Simulation summary

EAM (force field) run on Ag8 Cu1(001) slab [P-1, triclinic], 12.2 Å thin film finished: surface energy = 1.05 J/m²
rev-vdW-DF2 run on Ga1 In1 La2(110) slab [Fm-3m, cubic], 13.5 Å thin film (remark: doubtful: it includes the strain energy of another functional's geometry) finished: surface energy = 0.98 J/m²
PET-OMat-S (machine-learned potential) run on In2 Pd8 Zn1(110) slab [C2/m, monoclinic], 7.8 Å thin film finished: surface energy = 1.33 J/m²
GGA-PBEsol run on C4 Nb1 Ta2 W1(11-20) slab [R3m, rhombohedral], 7.8 Å thin film finished: surface energy = 3.33 J/m²
r2SCAN meta-GGA run on Ce1 Sn1(10-10) slab [P6_3/mmc, hexagonal], 15.1 Å thin film finished: surface energy = 0.77 J/m²
r2SCAN meta-GGA run on Ni4ZnO5 [Immm], (001) surface, 7.3 Å film (remark: not the ground state) finished: surface energy = 2.02 J/m²
PET-OMAD-S (machine-learned potential) run on Br1 H1 In1(001) slab [C2/m, monoclinic], 13.4 Å thin film finished: surface energy = 0.11 J/m²
r2SCAN meta-GGA run on Co3 Hf2 Sc2(0001) slab [R-3m, rhombohedral], 14.0 Å thin film finished: surface energy = 1.62 J/m²
GGA-PBEsol run on platinum monoboride(10-10) slab [P-3m1, trigonal], 15.9 Å thin film finished: surface energy = 1.78 J/m²
GGA-PBEsol run on Sc5Ni4Zn [P4/mmm], (110) surface, 4.5 Å film finished: surface energy = 1.37 J/m²
SG4 run on Al2 C2 Hf3 V1(11-20) slab [P3m1, trigonal], 6.3 Å thin film (remark: doubtful: it includes the strain energy of another functional's geometry) finished: surface energy = 2.50 J/m²
r2SCAN meta-GGA run on La2ZnSi [P21/m], (010) surface, 6.2 Å film finished: surface energy = 0.99 J/m²
r2SCAN meta-GGA run on TaPd [P4/nmm], (110) surface, 7.0 Å film finished: surface energy = 2.27 J/m²
MACE-MPA-0 (machine-learned potential) run on Ag1 La2 O1 P2(110) slab [C2/m, monoclinic], 8.0 Å thin film finished: surface energy = 1.04 J/m²
r2SCAN+D4 run on Li2CdTl [F-43m], (110) surface, 7.1 Å film (remark: doubtful: it includes the strain energy of another functional's geometry) finished: surface energy = 0.75 J/m²
HSE06 hybrid DFT run on Ir5 Mg1 Mo4(110) slab [P4/mmm, tetragonal], 7.8 Å thin film (remark: doubtful: it includes the strain energy of another functional's geometry) finished: surface energy = 3.15 J/m²
GGA-PBEsol run on I5 K3 Na2(010) slab [Immm, orthorhombic], 13.7 Å thin film finished: surface energy = 0.09 J/m²
HSE06 hybrid DFT run on HfNb2MoC4 [C2/m], (010) surface, 6.3 Å film (remark: doubtful: it includes the strain energy of another functional's geometry) finished: surface energy = 3.14 J/m²
EAM (force field) run on Au3 Pd4(010) slab [Immm, orthorhombic], 5.9 Å thin film finished: surface energy = 1.36 J/m²
SCAN+rVV10 run on TiMo3 [Fm-3m], (110) surface, 8.8 Å film (remark: doubtful: it includes the strain energy of another functional's geometry) finished: surface energy = 2.95 J/m²
r2SCAN meta-GGA run on Mo1 N2 Ta1(11-20) slab [P-6m2, hexagonal], 5.7 Å thin film finished: surface energy = 2.53 J/m²
r2SCAN+rVV10 run on Al3 As1 Sb2(100) slab [I-4m2, tetragonal], 4.3 Å thin film finished: surface energy = 0.67 J/m²
HISS run on Cl2 Li1(100) slab [P-1, triclinic], 17.5 Å thin film (remark: doubtful: it includes the strain energy of another functional's geometry) finished: surface energy = 0.11 J/m²
r2SCAN meta-GGA run on Au1 Ca1 Cu1 Ge2(100) slab [I-4m2, tetragonal], 4.2 Å thin film finished: surface energy = 0.90 J/m²